Calculated properties

r2SCAN meta-GGA predicts that a Zn atom (bonded to 5 O; 3.80 Å from the defect) at an O vacancy (charge 0; the missing O was bonded to 2 In, 1 Ga and 1 Zn; nearest metals Zn at 1.5 Å, Ga at 1.6 Å, In at 2.3 Å, In at 2.6 Å and Zn at 3.8 Å) in low-density non-crystalline InGaZnO₄ (mass density 5.53 g/cm³) (remark: not checked against measurements; a learned potential made the glass; with the core hole its sign may differ) has an initial-state zinc 1s core-electron binding energy minus its mean value in the film without defects of -0.57 eV and a change in the atom's initial-state Zn 1s binding energy on introducing the defect of -0.03 eV.